Simulation summary

crystal & case & theory & remark & negative of the energy of occupied level 15 relative to vacuum, counted from the highest, degenerate levels grouped [eV] & negative of the energy of occupied level 16 relative to vacuum, counted from the highest, degenerate levels grouped [eV] & negative of the energy of occupied level 17 relative to vacuum, counted from the highest, degenerate levels grouped [eV] & negative of the energy of occupied level 18 relative to vacuum, counted from the highest, degenerate levels grouped [eV] \\
\hline
gaseous BMe2(NHtBu) & name: (tert-butylamino)dimethylborane & G0W0@ωB97X-D3(BJ)//ωB97X-D3(BJ) & not checked against measurements & 21.7 & 22.5 & 24.5 & 27.7 \\